## HfWSi (Pnma), Mo substituting for W, 25% Mo
r2SCAN+SOC results
density of states within about 0.4 eV of the Fermi energy: 0.370 states/eV per atom

## tantalum molybdenum aluminum carbide (Ta3Mo3Al2C4) (P-3m1, trigonal), neutral vacancy on the Mo sublattice (V_Mo) (3-fold site), 48-site supercell
HLE17 results
density of states within about 0.4 eV of the Fermi energy: 0.460 states/eV per atom

## L12 FePd3, substitutional Bi on the Fe site (Bi_Fe), 1 out of 8
r²SCAN results
density of states within about 0.4 eV of the Fermi energy: 0.697 states/eV per atom
spin polarization ratio near the Fermi energy: -41.69 %
total magnetic moment per cell: 31.49 μB
largest atomic spin magnetic moment: 3.613 μB

## lanthanum manganese gold germanide (La2MnAu3Ge4) (P-4m2, tetragonal), neutral Ge antisite on the Au site (Ge_Au) (4-fold site), 30-site supercell
vdW-DF-C09 results
density of states within about 0.4 eV of the Fermi energy: 0.503 states/eV per atom
spin polarization ratio near the Fermi energy: -27.55 %
total magnetic moment per cell: 10.86 μB
largest atomic spin magnetic moment: 3.707 μB

## intermetallic Ti2TaAl9 (Fmmm, orthorhombic)
HSE06 results
density of states within about 0.4 eV of the Fermi energy: 0.258 states/eV per atom

## rhombohedral perovskite CuLaO3, substitutional Sc on the La site (Sc_La), 1 out of 8
MS1 results
density of states within about 0.4 eV of the Fermi energy: 0.246 states/eV per atom

## Nb2PtAl3 (R-3m)
HSE06 results
density of states within about 0.4 eV of the Fermi energy: 0.383 states/eV per atom
VRH shear modulus G: 118.2 GPa
Hill-averaged Young's modulus: 291.8 GPa
elastic stiffness coefficient c11: 320.2 GPa
elastic stiffness coefficient c12: 88.49 GPa
elastic stiffness coefficient c13: 114.0 GPa

## titanium zirconium molybdenum carbide (Ti2Zr2MoC5) (R3m, rhombohedral)
HSE06 results
density of states within about 0.4 eV of the Fermi energy: 0.182 states/eV per atom